Calculated properties

We ran r2SCAN+rVV10 on the reaction Hf(NEtMe)4 → C12H31HfN4* + H* (by C-H scission; Hf(NEtMe)4 = tetrakis(ethylmethylamido)hafnium) at a full inhibitor layer of pyridine (bound by pyridine → C5H4N* + ½ H2; 4.7 per nm²) on bare W(110) surface (1.48 nm² cell) (remark: an unconfirmed saddle; the inhibitors move aside, over an unknown barrier) and found that its Bader partial charge on the reacting W atom in the transition-state structure is 0.27 e, its Bader partial charge on the reacting C atom in the transition-state structure is -0.24 e and its Bader partial charge on the reacting H atom in the transition-state structure is -0.16 e. We ran r2SCAN+rVV10 on the reaction aniline → NHPh* + H* (by N-H scission) on bare WC(0001), ending in W (0.88 nm² cell) and found that its Bader partial charge on the reacting W atom in the transition-state structure is 1.00 e, its Bader partial charge on the reacting N atom in the transition-state structure is -1.20 e and its Bader partial charge on the reacting H atom in the transition-state structure is 0.00 e. We ran r2SCAN+rVV10 on the reaction WF5* + H2 → WHF4* + HF on O-WF<sub>5</sub>*-bearing amorphous Al<sub>2</sub>O<sub>3</sub> surface with 7.2 OH per nm², made by O-H* + WF<sub>6</sub> → O-WF<sub>5</sub>* + HF (1.11 nm² cell) (remark: one patch of a glass that a learned potential made; the precursor's own reaction is doubtful; the slab has a lower form) and found that its Bader partial charge on the reacting W atom in the transition-state structure is 3.25 e and its Bader partial charge on the reacting F atom in the transition-state structure is -0.68 e. When the reaction SiMe2(NMe2)2 → SiMe2(NMe2)* + NMe2* (SiMe2(NMe2)2 = bis(dimethylamino)dimethylsilane) on amorphous WO3 with 4.1 OH per nm² (a model of tungsten's native oxide) (1.46 nm² cell) is calculated with r2SCAN+rVV10 (remark: one patch of a glass that a learned potential made), the Bader partial charge on the reacting W atom in the transition-state structure is 3.04 e, the Bader partial charge on the reacting O atom in the transition-state structure is -1.23 e, the Bader partial charge on the reacting Si atom in the transition-state structure is 3.04 e and the Bader partial charge on the reacting N atom in the transition-state structure is -1.29 e.